Simulation summary

Calculations on the (11-23) surface of Al3O3N [R-3m] with r2SCAN meta-GGA yield a surface energy of 2.29 J/m2.